First-principles data

Formula & Symmetry & Theory & Result \\
\hline
HfVAl$_{2}$ & P4/mmm & PBEsol & resistivity at 300 K 27.3 μΩ cm \\
Hf$_{3}$Ti$_{2}$In & Cmmm & AM05 & energy of formation -0.08 eV per atom \\